tetragonal La5Co2Sn [I4/mcm, #140], 119Sn Mössbauer parameters; DFT (r2SCAN); Sn IS vs. CaSnO3 or SnO2 1.84 mm/s; QS(Sn) 0.35 mm/s; EFG Vzz (Sn) -4.25 ×10²¹ V/m²; Sn-site field-gradient asymmetry parameter 0.00
Cu2HgSnTe4 [I-42m], 119Sn Mössbauer spectrum; r2SCAN+rVV10; Sn IS vs. CaSnO3 or SnO2 2.09 mm/s; QS(Sn) 0.12 mm/s; EFG Vzz (Sn) -1.44 ×10²¹ V/m²; Sn-site field-gradient asymmetry parameter 0.00
monoclinic ordered SrSn0.5Ge0.5Te2 [P2/m, #10], 119Sn Mössbauer parameters; r2SCAN+rVV10; Sn IS vs. CaSnO3 or SnO2 3.83 mm/s; QS(Sn) -0.12 mm/s; EFG Vzz (Sn) 1.50 ×10²¹ V/m²; Sn-site field-gradient asymmetry parameter 0.02
tetragonal La2Rh5SnB2 [P4/mbm, #127], 119Sn Mössbauer parameters; DFT (r2SCAN); Sn IS vs. CaSnO3 or SnO2 1.49 mm/s; QS(Sn) -1.36 mm/s; EFG Vzz (Sn) 16.4 ×10²¹ V/m²; Sn-site field-gradient asymmetry parameter 0.00
tetragonal Na2BaSnTe4 [I-42m, #121], 119Sn Mössbauer parameters; r2SCAN+rVV10; Sn IS vs. CaSnO3 or SnO2 1.80 mm/s; QS(Sn) -0.13 mm/s; EFG Vzz (Sn) 1.54 ×10²¹ V/m²; Sn-site field-gradient asymmetry parameter 0.00
Cs4SrSn3Se9 [R3], 119Sn Mössbauer spectrum; r2SCAN+rVV10; Sn IS vs. CaSnO3 or SnO2 1.54 mm/s; QS(Sn) -0.91 mm/s; EFG Vzz (Sn) 9.83 ×10²¹ V/m²; Sn-site field-gradient asymmetry parameter 0.85
orthorhombic SrGa2Sn [Pnma, #62], 119Sn Mössbauer parameters; DFT (r2SCAN); Sn IS vs. CaSnO3 or SnO2 2.17 mm/s; QS(Sn) -0.85 mm/s; EFG Vzz (Sn) 10.1 ×10²¹ V/m²; Sn-site field-gradient asymmetry parameter 0.33
monoclinic Na2Cr2SnS6 [C2/m, #12], 119Sn Mössbauer parameters; DFT (r2SCAN); Sn IS vs. CaSnO3 or SnO2 1.22 mm/s; QS(Sn) 0.38 mm/s; EFG Vzz (Sn) -4.51 ×10²¹ V/m²; Sn-site field-gradient asymmetry parameter 0.36